Computed values

GFN1-xTB (tight binding) gives monoclinic ordered Ge0.375Sn0.625 (space group Cm, #8) a volume of 29.6 Å³ per atom.
DFT (r2SCAN) predicts that the (100) surface of WMoSi4 (space group Cmmm) (6.7 Å film) has a work function of 4.24 eV.
DFT-PBEsol predicts that the (0001) surface of rhombohedral GaInO3 (space group R-3, #148) (4.7 Å film) has an electron affinity of 3.97 eV.
WC gives monoclinic ordered MgSn0.5Ge2.5O4 (space group Pm, #6) a mean electron effective mass of 0.44 electron masses.